Calculated properties

- clean (0001) surface of hexagonal La<sub>2</sub>O<sub>3</sub>, surface O atom (bonded to 3 La, and to N of the adsorbate; 0.6 Å above the adsorbate-free surface's top heavy atom) beside reacted NF3 (split into NO (with O from the slab, on La and O) and 3 × F (on La)), coverage 0.83 per nm²: r2SCAN ΔSCF on r2SCAN+rVV10 geometries (remark: its lab check passed, but had no case like this; the substrate's O line converged slowly; other products may be lower; a little less sure, as it converged slowly) core-level O 1s binding-energy shift (relative to the substrate's own line) 3.65 eV, final-state (screening) part of the O 1s shift (relative to the substrate's own line) 0.90 eV
- dissociation step *SiH(CH<sub>3</sub>)<sub>3</sub> → *SiH(CH<sub>3</sub>)<sub>2</sub> + *CH<sub>3</sub> on O/Ru(0001) with 9.8 O atoms per nm² already on the surface, 1.02 nm² cell: harmonic transition-state theory on RPBE//rev-vdW-DF2 (remark: the barrier may be too high, as the path starts above the reactants' lowest state; the layer rearranges into a higher form than its reference, and a lower one may exist; DFT didn't follow the whole path; may be too fast, as any rise to the separated fragments isn't counted) log10 of the forward rate constant in s⁻¹ (200 °C) -11.0, log10 of the forward rate constant in s⁻¹ (300 °C) -7.2, log10 of the forward rate constant in s⁻¹ (400 °C) -4.5
- gas-phase reaction between Ta(CH<sub>3</sub>)<sub>3</sub>Cl<sub>2</sub> and OH yielding Ta(CH<sub>2</sub>)(CH<sub>3</sub>)<sub>2</sub>Cl<sub>2</sub> and H<sub>2</sub>O by abstraction: transition-state theory with Eckart tunneling on PBE0-D3(BJ)//ωB97X-D3(BJ) (remark: not checked against measurements; overstated, as the saddle lies below the reactants; the pair may be trapped as a complex) log10 of the rate constant in cm³ molecule⁻¹ s⁻¹ (100 °C, high-pressure limit) -9.3, log10 of the rate constant in cm³ molecule⁻¹ s⁻¹ (200 °C, high-pressure limit) -9.7, log10 of the rate constant in cm³ molecule⁻¹ s⁻¹ (300 °C, high-pressure limit) -10.1, log10 of the rate constant in cm³ molecule⁻¹ s⁻¹ (400 °C, high-pressure limit) -10.4
- AlH(CH<sub>3</sub>)<sub>2</sub>(ad) → Al(CH<sub>3</sub>)<sub>2</sub>(ad) + H(ad) on Al/Rh-terminated RhAl(110) precovered with CH<sub>3</sub> at 7.9 × 10¹⁴ cm⁻², 1.01 nm² cell: optB88-vdW//rev-vdW-DF2 (remark: the same calculation in rev-vdW-DF2 missed its lab check on clean surfaces' barriers; the surface itself rearranges; the layer rearranges into a higher form than its reference, and a lower one may exist; any barrier to entering the layer is left out) energy of the transition state relative to the gas-phase reactant -0.33 eV
- Pt deposition on an Pt(111) substrate by thermal ALD with sequential exposures to PtF<sub>6</sub> and then SiH<sub>4</sub>, doses: 10 Pa for 2 s then 100 Pa for 10 s, with 5 s purges: a mean-field microkinetic model on rev-vdW-DF2 (worse than guessing on published processes) (remark: this model missed its lab check; some by-products' volatility is assumed; saturation is unsure, as dense layers rebuild the surface; no growth of Pt; that may be false, as this functional puts deposition too far uphill; a gap in growth may be false, as a full layer can jam in the model) net Pt growth per cycle (200 °C) 0.026 atoms/nm²
- bare Ir(111), gain peak (mostly the umbrella of CH3 bonded to Si) in the infrared difference spectrum (after less before, reacting groups only, field normal to the surface, 20 cm-1 line width) of the step SiHMe3 → SiMe3* + H*, 1.0 nm² cell: r2SCAN+rVV10 (remark: not checked against measurements; the product may have lower forms) infrared intensity gained (per cell, as that of one line of the same height) 4.0 km/mol
- ordered Ga<sub>0.25</sub>Al<sub>0.75</sub>P (P-43m, #215), W<sub>Al</sub> center, an ordered alloy: r2SCAN with HSE06 band edges (remark: a charge may not be stable) highest stable charge 2 e
- clean wurtzite ZnO(10-10) slab, ordered monolayer of the thiol C7H8S (R-SH → RS* + H*, R = benzyl, H* on a surface anion), 2.39 molecules per nm², 2 per cell: rev-vdW-DF2 (remark: this kind of calculation missed its lab check; such tilts were far too large) mean tilt of the tails from the surface normal 78.5 degrees
- α-In<sub>2</sub>Se<sub>3</sub>-type Al<sub>2</sub>SSe<sub>2</sub> monolayer ordered S-Al-Se-Al-Se upward, the polar form is the one with its fourfold metal below, in the reversed form with its fourfold metal above, on the polar form's lattice: LDA (remark: not checked against measurements) energy relative to the polar form 54.00 meV per 5-atom cell, electrostatic potential step (vacuum above minus below) 1.989 V
- amorphous In-Zn oxide (In:Zn = 5:1), O atom (bonded to 3 In; to 4 In without the defect; 3.08 Å from the defect) at interstitial H (charge -1; as H on metal; nearest metals In at 1.8 Å, In at 2.3 Å, In at 2.4 Å, In at 3.6 Å and In at 3.7 Å): r²SCAN (remark: such values missed their lab check; a learned potential made the glass; usually not the lowest form at this charge; includes a lasting rearrangement of the glass) quadrupole coupling C_Q of ¹⁷O 4.03 MHz, field-gradient asymmetry η 0.84
- ordered Hf<sub>0.5</sub>Zr<sub>0.5</sub>O<sub>2</sub> (Pc, #7), N<sub>O</sub>–Al<sub>Zr</sub> complex, polar orthorhombic phase, Hf and Zr in alternate (001) planes, charge +3, at a 3-fold site of O, C1 symmetry, local vibrational mode: the 2nd highest of 2, an asymmetric O-N-O stretch: HSE06 at r2SCAN's lattice (remark: its lab check passed, but had no case like this) harmonic wavenumber 1043 cm-1
- C (Fd-3m, #227), O<sub>C</sub>–Be<sub>C</sub> complex, charge -1, spin 1/2, about Cs symmetry, nucleus: C with 3 C at 1.48 to 1.49 Å, with the most spin: PBEsol on HSE06 geometries isotropic ¹³C hyperfine coupling a 118 MHz, axial ¹³C hyperfine coupling b (A∥ = a + 2b) 71.4 MHz, net spin on the atom (in its Voronoi cell) 0.603 electrons
- gas-phase dissociative electron attachment e⁻ + P(OEt)3 → P(OEt)2 + OEt⁻: CCSD(T)//ωB97X-D3(BJ) (remark: not checked against measurements) thermochemical threshold energy at 0 K 2.37 eV
- m-ZrO<sub>2</sub>(-111) (clean), reaction ZnEt* → Zn* + Et* (further dissociation; following ZnEt2 → ZnEt* + Et*; the grafted Zn is bonded to one O of the surface), 1.33 nm² cell: rev-vdW-DF2//r2SCAN+rVV10 (remark: not checked against measurements; the saddle may be that of another motion) activation barrier 2.27 eV, reverse barrier 0.03 eV, overall barrier (largest rise from any state to a later one) 2.27 eV
- the reaction ZrCpCl3* + AlI2* → ZrCpCl2* + AlClI2* on Al-terminated D023-ZrAl3(110): RPBE//rev-vdW-DF2 (remark: this method puts whole depositions too far uphill) reaction energy (each species adsorbed separately) -0.48 eV
- CH<sub>2</sub>CN(ads) on NiAl(100) with Al termination: rev-vdW-DF2 net Bader charge on the adsorbate -2.33 e, work function change on adsorption (one adsorbate per 1.0 nm²) -0.02 eV, highest harmonic wavenumber of the adsorbate 3060 cm-1